Calculated properties

[r2SCAN with HSE06 band edges] alpha-niobium dioxide, oxygen vacancy, 16f site at (0.12, 0.01, 0.26), most favorable growth conditions for the defect (remark: further charges may be stable; The perfect crystal gains by a distortion that a defect or a carrier set off in another calculation, so it is probably unstable at 0 K, and these numbers are for the undistorted form): midgap formation energy = 1.90 eV
[r²SCAN] Pd2ScZn3(10-10) surface [#191], a half layer of Pd termination above 2 Zn: workfunction = 4.35 eV
[HSE06] zinc-blende cadmium telluride [#216], cadmium–tellurium divacancy: total magnetization for charge state q = +2 = 0 μB, total magnetization for charge state q = 0 = 0 μB
[r²SCAN] fcc copper [#225], copper-vacancy-assisted migration of copper-site silicon: ΔE_m for 3D migration = 0.76 eV, maximum E_saddle among steps that move the dopant = 0.76 eV, Arrhenius activation energy for diffusion = 1.78 eV, vacancy formation energy = 1.18 eV, impurity-vacancy binding energy (positive for attraction) = 0.16 eV [expt.: Cu (Fm-3m): activation energy of diffusion 1.7324 eV (for Si)]
[HSE06] h-boron nitride [#194], magnesium atom occupying a boron lattice site next to interstitial hydrogen: metastable acceptor ionization energy (1-/0) = 5.11 eV, metastable (1-/0) acceptor level below the conduction band = 0.44 eV, metastable (2-/1-) double acceptor level above the valence band = 4.77 eV, metastable (2-/1-) double acceptor level below the conduction band = 0.78 eV
[r2SCAN with HSE06 band edges] double perovskite lanthanum magnesium titanate, zirconium atom occupying a lanthanum lattice site (remark: further charges may be stable): ZPL energy for hole capture by the 0 charge state = 3.96 eV, relaxation energy for hole capture in charge state 0 = 0.88 eV, ⟨ħω⟩ (h⁺ capture, initial q = 0) = 69 meV, lower bound to the Huang-Rhys S factor for hole capture at a centre in charge state 0 = 12.7, classical hole capture barrier (q = 0) = 2.69 eV, emission maximum assuming radiative hole capture by a center of charge 0 = 3.08 eV
[r2SCAN+rVV10] PdF2 [P21/c]: computed E_g^dir = 0.99 eV
[r2SCAN with HSE06 band edges] monocalcium aluminate-II, interstitial calcium, growth conditions giving the lowest defect formation energy (remark: further charges may be stable): midgap formation energy = -1.39 eV
[r²SCAN] Ag2PdIrF8 [P-1], (010) surface, ending in Ag over F: E_surf = 0.29 J m-2
[r2SCAN with HSE06 band edges] AgMgAsO4 [I-4], Al on Mg's site, in equilibrium with the phases into which the crystal would decompose (remark: further charges may be stable): defect formation energy at the valence band maximum (q = +1) = -1.43 eV, defect formation energy at the valence band maximum (q = -1) = 5.46 eV
[r²SCAN] B2 AgSc(110) surface, AgSc termination above AgSc: E_surf = 1.26 J m-2
[HSE06] apatite-type Ba5FO12V3, chlorine atom occupying an oxygen lattice site, Wyckoff position 12i (0.09, 0.35, 0.58): (0/1+) donor level above the valence band = 3.35 eV, donor ionization energy (0/1+) = 2.34 eV
[r2SCAN+rVV10 with HSE06 band edges] Au3Bi4La3 [#220], carbon atom occupying a bismuth lattice site: unpaired-spin count for q = +1 = 0.00, unpaired-spin count for q = 0 = 1, unpaired-spin count for q = -1 = 0.00
[r²SCAN] Mn3Co4Ga [I4/mmm], (101) surface, ending in half a plane of Ga over Co: workfunction = 4.46 eV
[r2SCAN+rVV10 with HSE06 band edges] ScOCl [Pmmn], Se on Cl's site, in the growth that favours it most (remark: further charges may be stable): midgap formation energy = 1.38 eV
[r²SCAN] Au3Zr(010) surface [#59], a half layer of Au termination above ZrAu: scalar surface stress ½ Tr f (positive if tensile) = 0.8 N/m